Calculated properties

DFT (r2SCAN) gives Pd5Ag7 (C2/m) an interband ε_2 at 3 eV of 9.7 and an interband ε_2 at 5 eV of 4.4.